Computed values

At the rSCAN level, BaMg2P2O8 (P-3) shows an effective mass of electrons of 0.52 m0. According to non-SCC DFTB+LJ (tight binding), 3R-molybdenum disulfide ([1-100]–[0001] shear strain: +1.5%) (remark: doubtful) has an effective mass of electrons of 0.85 m0. As measured, MoS2 (P63/mmc) has an electron mass of 0.85 m_e (approximate, electron-doped surface layer, density of order 1e13 cm-2, ARPES). According to GGA-PBEsol, Sr2AlNbO6 (P4/mmm) (remark: doubtful) has an effective mass of electrons of 0.40 m0. According to HSE06+D3(BJ), C6H5NS3 (P21/m, No. 11) (at 1 gigapascals) has an effective mass of electrons of 1.57 m0. According to LDA, zirconium disulfide (P63mc, No. 186) (+0.5% (0001) biaxial strain) (remark: doubtful: differences from other cells or methods may come from unequal k-meshes, smearings or other settings) has an effective mass of electrons of 0.73 m0. At the mBEEF level, Ac2HfN2Se2 (I4/mmm, No. 139) (remark: doubtful) shows an effective mass of electrons of 0.32 m0. At the r2SCAN+rVV10 level, C2H6Zn (P21/c, No. 14) (at 1 gigapascals) shows an effective mass of electrons of 1.77 m0. At the r2SCAN+D3(BJ) level, C4Cl3CoO4Si (R3) shows an effective mass of electrons of 6.61 m0. According to PBEsol+U, Cu2InAlO4 (P2/m, No. 10) (-1% (100) biaxial strain) has an effective mass of electrons of 0.49 m0. According to r²SCAN, Pb3MgTeSSe2 (C2/m, No. 12) (remark: doubtful) has an effective mass of electrons of 0.23 m0. At the rev-vdW-DF2 level, ScHSSe (Cmc21, No. 36) shows an effective mass of electrons of 0.91 m0. According to rev-vdW-DF2, In3GaS4 (Cm, No. 8) has an effective mass of electrons of 0.13 m0. At the SOGGA11 level, keatite (silica) ([001]–[110] shear strain: +1.2%) shows an effective mass of electrons of 0.57 m0. As measured, SiO2 (amorphous) has an electron mass of 0.5 m_e (film, tunnelling effective mass, thermally grown thin oxide, Fowler-Nordheim tunnelling). According to r²SCAN, K2NiF4-type dicalcium silicate (at 8 gigapascals) has an effective mass of electrons of 0.60 m0. According to GLLB-SC, C4Br4S3 (P-1, No. 2) (at 1 gigapascals) (remark: doubtful) has an effective mass of electrons of 1.59 m0. At the r²SCAN level, Na2LiBi3ZrS8 (C2/m, No. 12) shows an effective mass of electrons of 0.45 m0.